First-principles data

dangling bond of Si3≡Si• type near the Si(001)/HfO$_{2}$ interface, 0.6 Å into the Si from interface 1, the upper (001) face of Si against HfO2, total charge +1, reaction: Si-H → bare Si + H in a nearby bond by DFT-r2SCAN (remark: one path at one site in one model; the same calculation in HSE06 missed its lab check) => E$_{TS}$ (ref. neutral passivated site + h⁺ at the Si VBM) 2.27 eV, final-state total energy relative to the neutral passivated site plus a hole at the Si valence-band top 1.34 eV